First-principles data

Crystal	Space group	System	Method	Remark	Result
dissociative electron attachment to gas-phase SBr yielding Br⁻ and S	-	-	r2SCAN-D4//ωB97X-D3(BJ)	not checked against measurements	thermodynamic energy threshold E_thr at 0 K -0.64 eV
the gas-phase reaction Sr(C5Me5)2 + HF → Sr(C5Me5)F + C5Me5H	-	-	ωB97M(2)//PBE0-D3(BJ)	not checked against measurements	molar enthalpy of reaction, Δ_rH_m, at 298 K -21.6 kJ/mol
IGZO	P2/m	Ga-site Hf (Hf(Ga)), Ga and Zn ordered in rows, charge +1, atom: O with 1 Ga at 1.90 Å, 1 Hf at 1.99 Å and 2 Zn at 2.01 to 2.44 Å, 2.0 Å from the defect	PBEsol ΔSCF on r2SCAN geometries	such values missed their lab check	oxygen 1s core-electron binding energy minus its value at the same site in the defect-free lattice 0.50 eV; O 1s binding energy minus its site-averaged value in the defect-free lattice 0.76 eV
zinc-blende GaAs	F-43m	Ge on As's site, charge -1, atom: As with 4 Ga at 2.44 to 2.47 Å, 4.0 Å from the defect	HSE06 ΔSCF on r2SCAN geometries	such values missed their lab check; one k-point can split like atoms by about 0.3 eV	As 3d core-level shift relative to the perfect crystal -0.29 eV
Si–N bond cleavage in SiH(NH2)2-NHSiH3 (a cluster model of H-rich nitride or polysilazane) by HF2⁻ in aqueous solution	-	3 further explicit waters, etchant at 1 mol/L, associative path	r2SCAN-D4/SMD//B3LYP-D4	this method missed its lab check	free energy of the pre-reaction complex with respect to the isolated reactants at 25 °C 15.5 kJ/mol; Gibbs energy of activation Δ‡G for TS1 measured from the isolated reactants (formation of the Si-F bond, 25 °C) 29.2 kJ/mol; relative Gibbs energy of intermediate 1 (adduct, 25 °C, separated reactants = 0) -43.3 kJ/mol; ΔG_TS2 relative to the free reactants (Si-F bond forming, T = 25 °C) 23.1 kJ/mol; ΔG(separated reactants → adduct Int2) at 25 °C -7.5 kJ/mol; Gibbs free energy change at 25 °C from the isolated reactants to the third transition state (transfer of hydrogen) 4.3 kJ/mol
shorted capacitor of (0001)-oriented wurtzite-type AlN with (001)-oriented, VO2-terminated SrVO3 electrodes	-	8 cation planes thick, cubic perovskite SrVO3 strained to fit the film, abrupt single-domain model	r2SCAN+rVV10	not checked against measurements	lower principal misfit strain in the electrode fitted to the film (+ tensile, − compressive) -0.6 %; upper principal value of the electrode's lattice-mismatch strain when fitted to the film (positive if stretched) 3.3 %
wurtzite ZnO	P63mc	Cu on Zn's site next to a vacancy of O, charge +2, spin 1/2, about Cs symmetry	r2SCAN on HSE06 geometries	-	total copper spin population 0.62 electrons; total oxygen spin population 0.35 electrons; total zinc spin population 0.03 electrons
iodine replacing one silicon atom in the topmost atomic plane of the nickel/silicon-terminated (010) surface of NiSi	-	axes b < a < c, I relaxes off the site	RPBE on rescaled rev-vdW-DF2 geometries	the same calculation in rev-vdW-DF2 missed its lab check on pure metals	I-for-Si substitutional energy with μ(I) = E(HI, gas) − ½E(H2, gas) and μ(Si) = E(solid Si) per atom -0.73 eV; segregation energy relative to the equivalent site 5.0 Å below the surface (negative if this site is favored) -4.77 eV